{"formula": "diamond cubic Si", "sg": "Fd-3m", "case": "interstitial Rh, charge 0, spin 1/2, about C2v symmetry, nucleus: Si with 4 Si at 2.35 to 2.36 Å, 4.44 Å from the atom with the most spin, mean of 4 alike", "xc": "PBEsol on HSE06 geometries", "remark": "not a gapped ground state in this method; sensitive to the k-mesh", "net spin on the atom (in its Voronoi cell) [electrons]": 0.012}
{"formula": "ZnO", "case": "As_Zn, charge +2, spin 1/2, about C3v symmetry, nucleus: Zn with 4 O at 1.96 to 1.99 Å, 5.63 Å from the atom with the most spin, mean of 3 alike", "xc": "PBEsol on HSE06 geometries", "remark": "this charge is never the stable one", "net spin on the atom (in its Voronoi cell) [electrons]": 0.001}
{"formula": "4H-SiC", "case": "Ga_Si, 4H polytype, charge 0, spin 1/2, on the hexagonal site of Si, about C1 symmetry, nucleus: C with 4 Si at 1.89 to 1.90 Å, 6.05 Å from the atom with the most spin", "xc": "r2SCAN on HSE06 geometries", "net spin on the atom (in its Voronoi cell) [electrons]": 0.054}
{"formula": "hexagonal La2O3", "sg": "P-3m1", "case": "vacancy of O next to a vacancy of O, charge +1, spin 1/2, on the O site with 6 La at a mean 2.73 Å and the O site with 4 La at a mean 2.39 Å, about Cs symmetry, nucleus: La with 6 O at 2.33 to 2.76 Å, 3.75 Å from the atom with the most spin", "xc": "r2SCAN on HSE06 geometries", "net spin on the atom (in its Voronoi cell) [electrons]": -0.058}
{"formula": "alpha-quartz SiO2", "sg": "P3221, no. 154", "case": "Ag_i, charge +2, spin 1/2, about C2 symmetry, nucleus: Ag with 6 O at 2.06 to 2.50 Å, part of the defect and with the most spin", "xc": "DD-PBE0 on HSE06 geometries", "net spin on the atom (in its Voronoi cell) [electrons]": 0.622}
{"formula": "zinc-blende SiGe", "sg": "F-43m, no. 216", "case": "V_Ge-V_Si complex, an ordered alloy, charge -1, spin 1/2, about C1 symmetry, nucleus: Si with 4 Ge at 2.39 to 2.42 Å, 2.39 Å from the atom with the most spin", "xc": "DD-PBE0 on HSE06 geometries", "remark": "the ground state is unsure; sensitive to the k-mesh", "net spin on the atom (in its Voronoi cell) [electrons]": 0.039}
{"formula": "anatase TiO2", "sg": "I41/amd", "case": "Cu on Ti's site, charge -1, spin 1, about D2d symmetry, nucleus: Ti with 6 O at 1.87 to 1.98 Å, 3.74 Å from the atom with the most spin, mean of 4 alike", "xc": "r2SCAN on HSE06 geometries", "net spin on the atom (in its Voronoi cell) [electrons]": 0.019}
{"formula": "rutile SnO2", "sg": "P42/mnm", "case": "vacancy of Sn, charge -2, spin 1, about Ci symmetry, nucleus: Sn with 6 O at 2.02 to 2.08 Å, 2.07 Å from the atom with the most spin, mean of 2 alike", "xc": "PBEsol on HSE06 geometries", "remark": "this charge is never the stable one", "net spin on the atom (in its Voronoi cell) [electrons]": -0.006}
{"formula": "bixbyite In2O3", "sg": "Ia-3", "case": "F on O's site next to a vacancy of In, charge -1, spin 1/2, on the In site with 6 O at a mean 2.19 Å, about C1 symmetry, nucleus: In with 6 O at 2.11 to 2.27 Å, 2.27 Å from the atom with the most spin", "xc": "hybrid DFT (HSE06)", "remark": "this charge is never the stable one", "net spin on the atom (in its Voronoi cell) [electrons]": -0.006, "net s spin on the atom (in its PAW sphere) [electrons]": -0.003, "net p spin on the atom (in its PAW sphere) [electrons]": -0.005, "net d spin on the atom (in its PAW sphere) [electrons]": -0.001}
{"formula": "GaP", "case": "V_Ga-V_P complex, charge -3, spin 1/2, about Cs symmetry, nucleus: Ga with 4 P at 2.35 to 2.37 Å, 3.95 Å from the atom with the most spin, mean of 2 alike", "xc": "hybrid DFT (HSE06)", "net spin on the atom (in its Voronoi cell) [electrons]": 0.025, "net s spin on the atom (in its PAW sphere) [electrons]": 0.009, "net p spin on the atom (in its PAW sphere) [electrons]": 0.010, "net d spin on the atom (in its PAW sphere) [electrons]": 0.004}
{"formula": "monoclinic HfO2", "sg": "P21/c", "case": "Al on Hf's site next to N on O's site, charge -1, spin 1/2, on the O site with 3 Hf at a mean 2.08 Å, about C1 symmetry, nucleus: Hf with 6 O at 2.04 to 2.27 Å and 1 N at 2.20 Å, 2.2 Å from the atom with the most spin", "xc": "PBEsol on HSE06 geometries", "remark": "this charge is never the stable one", "net spin on the atom (in its Voronoi cell) [electrons]": -0.004}
{"formula": "Si2N2O", "sg": "Cmc21, no. 36", "case": "V_N-H_i complex, charge -1, spin 1/2, about C1 symmetry, nucleus: Si with 1 O at 1.63 Å and 3 N at 1.72 to 1.73 Å, 3.13 Å from the atom with the most spin", "xc": "r2SCAN on HSE06 geometries", "remark": "this charge is never the stable one", "net spin on the atom (in its Voronoi cell) [electrons]": 0.016}
{"formula": "HfSiO4", "sg": "I41/amd", "case": "N on O's site next to a vacancy of O, charge +2, spin 1/2, about Cs symmetry, nucleus: O with 1 Si at 1.63 Å and 2 Hf at 2.14 to 2.19 Å, 2.95 Å from the atom with the most spin, mean of 2 alike", "xc": "r2SCAN on HSE06 geometries", "net spin on the atom (in its Voronoi cell) [electrons]": 0.006}
{"formula": "HfZrO4", "sg": "Pc, no. 7", "case": "Ga_Hf, polar orthorhombic phase, Hf and Zr in alternate (001) planes, charge -2, spin 1/2, about C1 symmetry, nucleus: Hf with 7 O at 2.01 to 2.28 Å, 3.57 Å from the atom with the most spin", "xc": "hybrid DFT (HSE06)", "remark": "this charge is never the stable one", "net spin on the atom (in its Voronoi cell) [electrons]": 0.011, "net d spin on the atom (in its PAW sphere) [electrons]": 0.011}
{"formula": "β-Si3N4", "sg": "P63/m", "case": "vacancy of N, charge -2, spin 1/2, on the N site with 3 Si at a mean 1.74 Å, about Cs symmetry, nucleus: Si with 3 N at 1.83 to 1.91 Å and 2 Si at 2.47 Å, with the most spin", "xc": "hybrid DFT (HSE06)", "net spin on the atom (in its Voronoi cell) [electrons]": 0.234, "net s spin on the atom (in its PAW sphere) [electrons]": 0.057, "net p spin on the atom (in its PAW sphere) [electrons]": 0.048, "net d spin on the atom (in its PAW sphere) [electrons]": 0.015}
{"formula": "InGaZnO4", "sg": "P2/m, no. 10", "case": "Re_Ga, Ga and Zn ordered in rows, charge +3, spin 1/2, about Cs symmetry, nucleus: In with 6 O at 2.11 to 2.36 Å, 3.72 Å from the atom with the most spin, mean of 2 alike", "xc": "hybrid DFT (HSE06)", "net spin on the atom (in its Voronoi cell) [electrons]": 0.001, "net p spin on the atom (in its PAW sphere) [electrons]": 0.001}
{"formula": "InP", "case": "V_In-V_P complex, charge -1, spin 1/2, about C3v symmetry, nucleus: P with 4 In at 2.53 to 2.58 Å, 2.53 Å from the atom with the most spin, mean of 3 alike", "xc": "PBEsol on HSE06 geometries", "remark": "this charge is never the stable one", "net spin on the atom (in its Voronoi cell) [electrons]": 0.033}
{"formula": "monoclinic ZrO2", "sg": "P21/c, no. 14", "case": "H_i, charge 0, spin 1/2, about C1 symmetry, nucleus: Zr with 7 O at 2.05 to 2.30 Å, 5.71 Å from the atom with the most spin", "xc": "hybrid DFT (HSE06)", "remark": "this charge is never the stable one", "net spin on the atom (in its Voronoi cell) [electrons]": 0.007, "net s spin on the atom (in its PAW sphere) [electrons]": 0.002, "net d spin on the atom (in its PAW sphere) [electrons]": 0.005}